Formula, Space group, System, Functional, Remark, Result
"Si(100)-(2×1), with one Cl on each dimer atom", -, "etch step (*Si)2(*SiCl)SiCl + NH3(g) → (*Si)2(*SiCl)Si(NH2) + HCl(g) (NH3 replacing Cl), 1.18 nm² cell", r2SCAN+rVV10, -, length of the new Si-N bond in the product 1.71 Å
Nb, Im-3m, "free-standing 1.52 nm diameter [100] nanowire, 33 atoms per repeat, 300 K, current along the wire", RPBE on rescaled r2SCAN geometries, "not checked against measurements; functionals differ widely on its moments; its moments gain little, and may vanish with more k-points; the k-mesh may miscount a channel", ballistic conductance 23.9 G₀; ballistic conductance per cross-sectional area 1.01 ×10¹⁵ S/m²; ratio to the bulk's ballistic conductance per area 0.532; ratio to the bulk's conductivity (at the same constant relaxation time) 0.339
NH3 on W(110), -, -, rev-vdW-DF2, -, zero-point energy change on adsorption 0.1 eV; net Bader charge on the adsorbate 0.07 e; work function change on adsorption (one adsorbate per 1.14 nm²) -0.75 eV; highest harmonic wavenumber of the adsorbate 3426 cm-1
gaseous HfCl2⁻, -, "doublet, anion of: hafnium dichloride", ωB97X-D3(BJ), -, harmonic wavenumber (mode 1 of 4 in ascending order) 45 cm-1; harmonic wavenumber (mode 2 of 4 in ascending order) 46 cm-1; harmonic wavenumber (mode 3 of 4 in ascending order) 307 cm-1; harmonic wavenumber (mode 4 of 4 in ascending order) 321 cm-1
reaction Al(CH3)2Cl(g) + SiHCl3(g) → Al(SiCl3)(CH3)Cl(g) + CH4(g), -, -, PW6B95-D3(BJ)//ωB97X-D3(BJ), not checked against measurements, reaction enthalpy at 298 K -9.4 kJ/mol
oxygen vacancy near the interface of silicon (001) with SiO2, -, "0.0 Å into the Si from interface 1, total charge 0, reaction: Si-Si + H2O → Si-OH + H-Si", HISS, one path at one site in one model; the bonds that change differ from those named; may include a change elsewhere in the stack; not checked against measurements, energy of the initial state relative to the neutral site alone and H2O in the gas 0.06 eV; energy of the transition state relative to the neutral site alone and H2O in the gas 2.29 eV; energy of the final state relative to the neutral site alone and H2O in the gas -0.19 eV
amorphous InGaO_x (In/Ga = 3/1), -, "O atom (bonded to 4 In; 3.15 Å from the defect) at an O vacancy (charge +2; the missing O was bonded to 4 In and 1 Ga; nearest metals Ga at 2.2 Å, In at 2.2 Å, In at 2.4 Å, In at 2.5 Å and In at 2.6 Å)", r²SCAN, such values missed their lab check; a learned potential made the glass; includes a lasting rearrangement of the glass, quadrupole coupling C_Q of ¹⁷O 2.02 MHz; field-gradient asymmetry η 0.89
Cl-terminated m-HfO2(-111) (9.2 Cl nm⁻²), -, "ligand transfer Cl* + HCOOH → HCOO* + HCl, which hands HCOO to a top Hf atom (originally bonded to 4 O and 3 Cl), 1.31 nm^2 surface supercell", HSE06-D3(BJ)//r2SCAN+rVV10, not checked against measurements; includes the strain of a crowded layer, adsorption energy before reaction (negative if bound) -0.46 eV